formula; space group; method; remark; mixing energy relative to La₂O₃ and Ga₂O₃ in the Pbcn structure [meV per atom]
La₇GaO₁₂; No. 1; r²SCAN; doubtful: the cell and its end members may not have kept one structure; 29.35